{"formula": "NiAl", "sg": "Pm-3m", "case": "cleavage on the (211) plane, cut between atomic planes 1.17 Å apart, with Ni and Al outermost on both sides", "xc": "r2SCAN+rVV10 on r2SCAN geometries", "remark": "not checked against measurements", "relaxed work of separation W_sep in the 1×1 surface cell (both surfaces combined) [J m-2]": 4.85, "unrelaxed cleavage energy (total for both faces) [J m-2]": 5.14, "critical stress σc for rigid cleavage, estimated at the r²SCAN peak-stress opening [GPa]": 29.9}
{"formula": "NiSi", "sg": "#62", "case": "cleavage along the (001) plane, MnP-type structure, axes b < a < c, cut between atomic planes 0.93 Å apart, with Si outermost on both sides, reconstructed in a cell of 5.11 × 6.69 Å", "xc": "PBEsol on rescaled r2SCAN geometries", "remark": "not checked against measurements", "work of cleavage into two relaxed surfaces with the energetically most favourable structure found at the r2SCAN level [J m-2]": 4.07}
{"formula": "Co", "sg": "#194", "case": "(0001) cleavage through a layer of substitutional Zr on Co sites, Zr areal density 4.78 nm⁻², i.e. 1 per 4 in-plane primitive cells, uncharged cell, interlayer spacing 1.98 Å at the cut", "xc": "DFT-PBEsol", "remark": "not checked against measurements", "relaxed work of separation W_sep (both surfaces combined) [J m-2]": 4.15}
{"formula": "Al", "sg": "#225", "case": "(111) cleavage through a layer of substitutional Pt on Al sites, Pt areal density 3.63 nm⁻², i.e. 1 per 4 in-plane primitive cells, uncharged cell, interlayer spacing 2.30 Å at the cut", "xc": "PBEsol on rescaled r2SCAN geometries", "remark": "not checked against measurements", "relaxed work of separation W_sep (both surfaces combined) [J m-2]": 1.992}
{"formula": "TiAl3", "sg": "I4/mmm", "case": "cleavage on the (110) plane, D022 structure, cut between atomic planes 1.35 Å apart, with Al outermost on one side and Ti and Al on the other", "xc": "r2SCAN+rVV10 on r2SCAN geometries", "remark": "not checked against measurements; may depend on the slab's thickness; r2SCAN probably overstates the clean faces' magnetism", "relaxed work of separation W_sep in the 1×1 surface cell (both surfaces combined) [J m-2]": 3.75}
{"formula": "Cu", "sg": "Fm-3m", "case": "cleavage through a sheet of Sn on Cu sites in the (111) plane, 4.52 Sn per nm² or 1 per 4 primitive cells of the plane, neutral cell, cut between atomic planes 2.06 Å apart", "xc": "DFT-r2SCAN", "remark": "not checked against measurements", "relaxed work of separation W_sep (both surfaces combined) [J m-2]": 1.967}
{"formula": "Ru", "sg": "#194", "case": "cleavage along the (10-10) plane, interlayer spacing 1.56 Å at the cleavage plane", "xc": "RPBE on rescaled r2SCAN geometries", "remark": "not checked against measurements; may be of another magnetic state", "relaxed work of separation W_sep in the 1×1 surface cell (both surfaces combined) [J m-2]": 5.43, "unrelaxed cleavage energy (total for both faces) [J m-2]": 5.59, "critical stress σc for rigid cleavage, estimated at the r²SCAN peak-stress opening [GPa]": 39.1}
{"formula": "LiF", "sg": "Fm-3m", "case": "cleavage on the (110) plane, cut between atomic planes 1.41 Å apart, with Li and F outermost on both sides", "xc": "PBEsol on rescaled r2SCAN geometries", "remark": "not checked against measurements", "relaxed work of separation W_sep in the 1×1 surface cell (both surfaces combined) [J m-2]": 1.673, "unrelaxed cleavage energy (total for both faces) [J m-2]": 1.887, "critical stress σc for rigid cleavage, estimated at the r²SCAN peak-stress opening [GPa]": 13.6}
{"formula": "C", "sg": "#194", "case": "cleavage along the (10-10) plane, layered graphitic form, each fracture surface keeping part of the same atomic plane", "xc": "r2SCAN+rVV10", "remark": "not checked against measurements; may depend on the slab's thickness; r2SCAN probably overstates the clean faces' magnetism", "relaxed work of separation W_sep in the 1×1 surface cell (both surfaces combined) [J m-2]": 6.44}
{"formula": "Rh", "sg": "#225", "case": "(111) cleavage through a layer of substitutional As on Rh sites, As areal density 4.0 nm⁻², i.e. 1 per 4 in-plane primitive cells, uncharged cell, interlayer spacing 2.19 Å at the cut", "xc": "r2SCAN+rVV10 on r2SCAN geometries", "remark": "not checked against measurements", "relaxed work of separation W_sep (both surfaces combined) [J m-2]": 4.44}
{"formula": "Ga₂O₃", "sg": "#12", "case": "cleavage along the (001) plane, β-gallia structure, a > c > b, β = 104°, cleavage between two adjacent oxygen planes separated by 0.71 Å", "xc": "HSE06 on r2SCAN geometries", "remark": "not checked against measurements; may depend on the slab's thickness", "relaxed work of separation W_sep in the 1×1 surface cell (both surfaces combined) [J m-2]": 2.38}
{"formula": "Ir", "sg": "Fm-3m", "case": "cleavage on the (310) plane, cut between atomic planes 0.61 Å apart", "xc": "RPBE on rescaled r2SCAN geometries", "remark": "not checked against measurements", "relaxed work of separation W_sep in the 1×1 surface cell (both surfaces combined) [J m-2]": 5.60, "unrelaxed cleavage energy (total for both faces) [J m-2]": 5.97, "critical stress σc for rigid cleavage, estimated at the r²SCAN peak-stress opening [GPa]": 38.1}